DFT results

crystal, space group, system, method, remark, result, expt.
CsKNaUCl6, "F-43m, cubic", -, PET-OMat-S+D3(BJ) (machine-learned potential), -, volume 32 Å³/atom, -
EuCuGa2, Cmcm, -, GGA-PBEsol, -, formation energy -0.5 eV/atom, -
WCoPt2, "Cmcm, orthorhombic", -, MACE-MPA-0 (machine-learned potential), -, transverse speed of sound in a polycrystal 2.573 km/s; elastic Debye temperature 353.5 K, -
SnSi7C8, C2, -, GW (G₀W₀@r²SCAN), -, computed widest gap near the Fermi level 2.242 eV; computed gap between filled and empty levels 2.242 eV, -
TiIrPdCu, "F-43m, cubic", "(1 1 0) slab, 4.3 Å film", r²SCAN+SOC, "doubtful: the cells may differ in a second way, such as a distortion that only some of them made, so their differences needn't come from the stated change", work function 4.6 eV, -
pyrochlore Y2V2O7, -, "Bi_Y, 1 in 8", GGA-PBEsol, -, density of states within about 0.4 eV of the Fermi level 0.443 states/eV per atom; spin polarisation near the Fermi level 97.40 %; net spin moment of the cell 8 μB; largest spin moment on one atom 0.907 μB, -
antimony trisulfide, -, sheet, GGA-PBEsol, -, lattice constant a 3.811 Å; lattice constant b 11.62 Å; height between the outermost atoms 2.988 Å, -
Y6AsBi4Sb, "C2, monoclinic", -, r²SCAN, -, mean distance from Sb to its 6 nearest neighbours 3.119 Å; mean distance from Bi to its 6 nearest neighbours 3.140 Å, -
Hf4Se7Te, P3m1, "neutral Hf vacancy (site 4 of 4), 36-atom cell, from the pure elements", SevenNet-0 (machine-learned potential), doubtful: it includes the strain energy of another functional's geometry, formation energy 6.0 eV, -
TiTa2VSi8, "C2, monoclinic", "Ti_Si× (next to 2 Si, 4 Ta and 2 V), 36-atom cell", r²SCAN, -, density of states within about 0.4 eV of the Fermi level 0.425 states/eV per atom, -
Ti2N2S, "Cmc2_1, orthorhombic", "(0 1 0) slab, 5.9 Å film", optB88-vdW, -, electron affinity 4.0 eV, -
Ca6NbO8, "Fm-3m, cubic", "V_Ca×, 30-atom cell, from the pure elements", GGA-PBEsol, -, formation energy 1.3 eV, -
D022 niobium trialuminide, "I4/mmm, tetragonal", "(1 0 0) slab, 5.7 Å film", r²SCAN, -, work function 4.4 eV, -
SrVCoP2, "I-4m2, tetragonal", -, PBEsol+DMFT, -, largest lasting moment of a d shell in the paramagnet 0.614 μB; largest instantaneous moment of a d shell 1.965 μB, -
CaYO2Cl, "C2/m, monoclinic", "(0 1 0) slab, 7.9 Å film", r²SCAN, -, electron affinity 1.3 eV, -
MgZrPdCu, "F-43m, cubic", -, GGA-PBEsol, without LO-TO splitting, highest zone-center phonon 269 cm-1, -
La3Rh2, "R-3, rhombohedral", -, WC, -, density of states within about 0.4 eV of the Fermi level 0.837 states/eV per atom, -
Zr3SnO8, "Immm, orthorhombic", -, GGA-PBEsol, -, hole mass (harmonic mean over directions) 1.855 m_e; energy of mixing from SnO2 and ZrO2 in the P42/mnm structure 19.69 meV/atom, -
LaCo2AsN, "Cmcm, orthorhombic", -, WC, -, density of states within about 0.2 eV of the Fermi level 0.759 states/eV per atom; spin polarisation near the Fermi level -8.43 %; largest spin moment on one atom 0.699 μB, -
Cu4Zn2Sn2CSe7, "Cm, monoclinic", middle pair, HSE, doubtful: it includes the strain energy of another functional's geometry, interaction energy of the pair (negative for attraction) 0.061 eV, -
CoPdNi2, "Cm, monoclinic", "Ni_Co×, 36-atom cell, from the pure elements", r²SCAN, -, formation energy 0.2 eV, -
MnRh6Al5, Cmmm, "(010) surface, 12.6 Å film", HSE12s, -, work function 4.8 eV, -
MgScPd4Sn2, R-3m, "(11-20) surface, 4.6 Å film", HSE, -, density of states within about 0.2 eV of the Fermi level 0.440 states/eV per atom, -
TiSnS4, "P2_1/c, monoclinic", "(0 1 0) slab, 9.2 Å film", r²SCAN, -, surface energy -0.2 J/m2, -
Cd3HgZn3S7, "R3m, rhombohedral", "Cd_Zn× (site 3 of 3), 42-atom cell, from the pure elements", HSE, doubtful: it includes the strain energy of another functional's geometry, formation energy 0.3 eV, -
Ti5Rh3, "P6_3/mcm, hexagonal", "Zr_Ti (8-fold site), 1 in 20", rev-vdW-DF2, -, density of states within about 0.4 eV of the Fermi level 1.197 states/eV per atom, -
Mg7InSn2, "I4/mmm, tetragonal", "(1 0 0) slab, 4.8 Å film", GGA-PBEsol, -, density of states within about 0.2 eV of the Fermi level 0.463 states/eV per atom, -
LaPd4In2, "I4/mmm, tetragonal", -, optB88-vdW, doubtful: it includes the strain energy of another functional's geometry, formation energy -0.7 eV/atom, -
Hf5ZrFe2, "Cm, monoclinic", -, r²SCAN, -, density 11.84 g/cm³; lattice constant a 10.84 Å; lattice constant b 3.222 Å; lattice constant c 8.819 Å, -
zinc-blende beryllium selenide, "F-43m, cubic", -, HSE, -, computed widest gap near the Fermi level 3.505 eV; computed gap between filled and empty levels 3.505 eV, band gap = 4.2 eV
La4AgZn3, P4/mmm, -, WC, -, density of states within about 0.4 eV of the Fermi level 0.974 states/eV per atom, -
Sr3Zn3Ga, "P-1, triclinic", "Al_Zn (next to 2 Zn), 1 in 12", GGA-PBEsol, -, substitution energy 0.1 eV, -